Crystal; Case; Method; Remark; Mean ΔE_rxn per molecule [eV]; ΔEr of re-attaching the weakest-held molecule [eV]
pristine W(110); full inhibitor layer of phenol (bound by phenol → C6H5O* + ½ H2), 1.48 nm² cell, 2.7 molecules per nm²; rev-vdW-DF2//r2SCAN+rVV10; r2SCAN+rVV10 missed its lab check on layers' densities and losses; -2.75; -1.50
bare Ru(0001); full inhibitor layer of dichlorodimethylsilane (bound by SiMe2Cl2 → SiC2H5Cl2* + ½ H2), 1.57 nm² cell, 2.5 molecules per nm²; optB88-vdW//r2SCAN+rVV10; "r2SCAN+rVV10 missed its lab check on layers' densities and losses; a denser layer of further products may form; a molecule has in effect broken"; -0.69; -0.58
pristine Mo(110); full inhibitor layer of chlorotrimethylsilane (bound by SiMe3Cl → SiC3H9* + Cl*), 1.54 nm² cell, 2.0 molecules per nm²; rev-vdW-DF2//r2SCAN+rVV10; "r2SCAN+rVV10 missed its lab check on layers' densities and losses; its electronic state is in doubt"; -2.38; -2.38
pristine Cu(111); full inhibitor layer of 1-hexene (bound by BuCHCH2 → C6H11* + ½ H2), 1.48 nm² cell, 2.7 molecules per nm²; RPBE//r2SCAN+rVV10; "r2SCAN+rVV10 missed its lab check on layers' densities and losses; the full layer is unfavourable at 200 °C and 100 Pa"; 1.44; 1.63
monoclinic HfO2(001) (aminated, bridging NH2: 3.8 nm⁻², bridging OH: 3.8 nm⁻²); full inhibitor layer of butanethiol (bound by BuSH + NH2* → C4H9S* + NH3), 1.06 nm² cell, 3.8 molecules per nm²; ωB97M-V//r2SCAN+rVV10; "r2SCAN+rVV10 missed its lab check on layers' densities and losses; the slab has a lower form"; -0.43; -0.57
TiN (100), bare; full inhibitor layer of methoxytrimethylsilane (bound by SiMe3(OMe) → SiC4H11O* + ½ H2), 1.78 nm² cell, 2.2 molecules per nm²; r2SCAN+rVV10; "this method missed its lab check on layers' densities and losses; its electronic state is in doubt; this layer may not form"; -0.96; -1.06
a-SiO2 (4.1 OH/nm²); full inhibitor layer of acetic acid (bound by AcOH + OH* → C2H3O2* + H2O), 1.45 nm² cell, 3.4 molecules per nm²; r2SCAN+rVV10; "this method missed its lab check on layers' densities and losses; one patch of a glass that a learned potential made; the slab has a lower form"; 0.09; 0.11
non-crystalline Si3N4 with 4.3 surface NH2 and 4.3 surface NH per square nanometer; full inhibitor layer of ethanol (bound by EtOH → C2H5O* + H*, opening a bond of the surface), 1.16 nm² cell, 1.7 molecules per nm²; r2SCAN+rVV10; "this method missed its lab check on layers' densities and losses; one more molecule would fit; one patch of a glass that a learned potential made; sensitive to the site; the slab has a lower form; this layer may not form"; -1.71; -1.62
amorphous Al2O3 with 7.2 OH per nm²; full inhibitor layer of aniline (bound by aniline + OH* → C6H6N* + H2O), 1.11 nm² cell, 4.5 molecules per nm²; rev-vdW-DF2//r2SCAN+rVV10; "r2SCAN+rVV10 missed its lab check on layers' densities and losses; one patch of a glass that a learned potential made; the full layer is unfavourable at 200 °C and 100 Pa; the slab has a lower form"; 0.35; 0.44